First-principles data

A silicon-for-gallium substitution in rock-salt GaTe (1-in-27 replacement) was studied in vdW-DF3-opt2 (remark: doubtful), where its density of states within about 0.4 eV of the Fermi level equals 0.481 states/eV per atom.

A neutral vacant tin site (site 3 of 4) in Sn4SiGe5 (space group Cm) (30-atom simulation cell) was studied in r²SCAN, where its density of states within about 0.4 eV of the Fermi level equals 0.204 states/eV per atom.

P substituting for Ge (site 3 of 6) in SnSi3CGe3 (space group Pm) (1 in 12) was studied in r²SCAN, where its density of states within about 0.4 eV of the Fermi level equals 0.099 states/eV per atom.

GaAgMgCa (space group F-43m) was studied in LDA, where its density of states within about 0.4 eV of the Fermi level equals 0.452 states/eV per atom.

Within r²SCAN, a neutral vacant tungsten site in WNbSiC3 (space group P3m1) (24-atom simulation cell) (remark: doubtful: the average over energy may be far from the value at the Fermi level itself, and can even change the other way) is found to have a density of states within about 0.4 eV of the Fermi level of 0.395 states/eV per atom.

IrHf2Si2 (space group C2/m) was studied in HSEsol, where its density of states within about 0.4 eV of the Fermi level equals 0.261 states/eV per atom.

Within HSE06, neutral interstitial carbon in Zr4HfC5 (space group I4/mmm) (50-atom simulation cell) is found to have a density of states within about 0.4 eV of the Fermi level of 0.124 states/eV per atom.

Within PBEsol, a nitrogen-for-oxygen substitution in fluorite PuO2 (1-in-16 replacement) (remark: doubtful) is found to have a density of states within about 0.4 eV of the Fermi level of 1.131 states/eV per atom and a spin polarisation near the Fermi level of 100 %.

Within r2SCAN+SOC, a gallium-for-aluminum substitution in AlZnLa (space group P4/nmm) (1-in-8 replacement) is found to have a density of states within about 0.4 eV of the Fermi level of 0.690 states/eV per atom.

Within r²SCAN, NiCo8MoTa2 (space group P3m1) is found to have a density of states within about 0.4 eV of the Fermi level of 1.075 states/eV per atom, a spin polarisation near the Fermi level of -23.14 % and a largest spin moment on one atom of 1.803 μB.

CsAgF3 (space group C2/m) was studied in PBEsol, where its density of states within about 0.4 eV of the Fermi level equals 0.259 states/eV per atom.

Within r²SCAN, a cadmium-for-calcium substitution in Y2MgCa (space group P4mm) (1-in-8 replacement) is found to have a density of states within about 0.4 eV of the Fermi level of 1.199 states/eV per atom.